- α-quartz SiO2(0001) with 9.7 geminal silanols per nm² plus 2.8 HCl per nm², one impact of a neutral 25 eV Ar atom, normal incidence, aimed 0.1 Å from the highest Si atom, on a line passing 1.83 Å from H 1.2 Å above the top and 1.46 Å from H 0.7 Å above the top, slab at 0 K, depth measured below the host's highest atom, negative above it: r2SCAN molecular dynamics (remark: one trajectory, not a mean) projectile dNN (t = 1.2 fs) 3.69 angstrom, projectile dNN (t = 7.1 fs) 3.25 angstrom, projectile dNN (t = 13 fs) 2.88 angstrom, projectile dNN (t = 19 fs) 2.60 angstrom, projectile dNN (t = 25 fs) 2.24 angstrom, projectile dNN (t = 31.1 fs) 1.94 angstrom